r²SCAN+rVV10 predicts that Sr2AgBr5 (space group C2/c) has an electron mass (normal to the ab plane) of 0.34 m_e, an electron mass (along a) of 0.35 m_e and an electron mass (along b) of 0.41 m_e.